First-principles data

When a vanadium vacancy (Vac<sub>V</sub>) in tetragonal scheelite BiVO<sub>4</sub> (in the growth regime where the defect forms most readily) is calculated with r2SCAN with HSE06 band edges, the formation energy with Fermi level at valence band top (charge +3) is 2.47 eV and the formation energy with Fermi level at valence band top (charge +2) is 2.57 eV. We ran r2SCAN with spin–orbit coupling on ScInS3 (space group P21/m) and found that its undoped conductivity over relaxation time (900 K) is 2.5e-05 ×10¹⁸ per Ω m s. When an O vacancy (Vac<sub>O</sub>) in orthorhombic scandium vanadium oxide ScVO<sub>4</sub> (space group No. 63) (on the 8f position with (x, y, z) = (0, 0.24, 0.04)) is calculated with hybrid DFT (HSE06) (remark: further charges may be stable), the transition level above valence band (+1/0) is 3.30 eV and the transition level below conduction band (+1/0) is 1.33 eV. When monoclinic MgCm<sub>2</sub>IrO<sub>6</sub> (space group No. 14) is calculated with DFT (r2SCAN), the field gradient Vzz (Ir) is -24.7 ×10²¹ V/m² and the field gradient's asymmetry (Ir) is 0.28. When a random alloy of BiAsTe3 (space group R-3m) is calculated with hybrid DFT (HSE06), the computed gap bowing is 0.28 eV. We ran DFT (r2SCAN) on a neutral Ti vacancy (VTi) in orthorhombic titanium tin oxide Ti<sub>3</sub>Sn<sub>2</sub>O<sub>10</sub> (space group No. 35) (Wyck. 2b, frac. coords. 0 0.5 0.09, Ti-rich environment) and found that its unrelaxed formation energy is 17.09 eV and its change of net moment is 2 μB. When Fm-3m MgO(100) on I-43d Bi4Ge3O12(110) is calculated with r2SCAN+rVV10 with HSE06 band edges (remark: this method missed its lab check), the conduction offset (film less substrate) is 2.03 eV. We ran r2SCAN+rVV10 on the Mössbauer signal from 197Au nuclei in monoclinic silver gold bromide AgAuBr<sub>2</sub> (space group No. 12) and found that its quadrupole splitting (Au) is -3.70 mm/s, its field gradient Vzz (Au) is -34.6 ×10²¹ V/m² and its field gradient's asymmetry (Au) is 0.22. We ran DFT (r2SCAN) on RhPtZnAl (space group P4mm) and found that its field gradient Vzz (Pt) is -9.58 ×10²¹ V/m² and its field gradient's asymmetry (Pt) is 0.00. When tetragonal intermetallic Sc<sub>3</sub>Ir<sub>2</sub>Pd (space group No. 123) is calculated with DFT (r2SCAN), the field gradient Vzz (Ir) is 8.28 ×10²¹ V/m², the field gradient's asymmetry (Ir) is 0.00, the quadrupole coupling size (Ir) is 163 MHz and the highest NQR line (Ir) is 81.6 MHz. We ran r2SCAN+rVV10 on Ba4RhCu (space group P2/m) and found that its magnetic moment is 0.00 μB/atom. When free holes in monoclinic calcium tin sulfide CaSnS<sub>2</sub> (space group No. 11) is calculated with r2SCAN with spin–orbit coupling (remark: The undoped crystal's own electrons and holes change the coefficient by 10 μV/K or more up to 10¹⁸ per cm³ at 900 K, and the second set's often at heavier doping and lower temperature too. Those values hang on the gap, and on giving electrons and holes the same relaxation time. r2SCAN usually makes a gap too narrow. HSE06 gives these bands a gap of 0.81 eV), the highest power factor over relaxation time (300 K) is 7.4 ×10¹⁰ W/(m K² s).